formula	symmetry	case	functional	lowest optical phonon frequency at Γ (imaginary shown as negative) [1/cm]
Cu2HgSnTe4	I-42m	-	GGA-PBEsol	36.17
strontium magnesium sulfide Sr5MgS6	C2/m	uniaxial strain ∥ [010]: +2.4%, transverse dimensions constant	GGA-PBEsol	80.65